Calculated properties

According to DFT-r2SCAN, a random alloy of Sr4Ir0.5Rh0.5O6 (R-3c) has an E_f of -2.5 eV per atom.